Computed values

* α-quartz SiO2, nearest-neighbor Zr_Si–S_O pair, total magnetization (μB): 0 for q = +2, 1 for q = +1, metastable minimum for q = +1: r2SCAN (remark: it has rearranged away from the named sites; from an extrapolated curve; such values missed their lab check) Franck–Condon relaxation energy in charge state +2 after a vertical transition from charge state +1 2.23 eV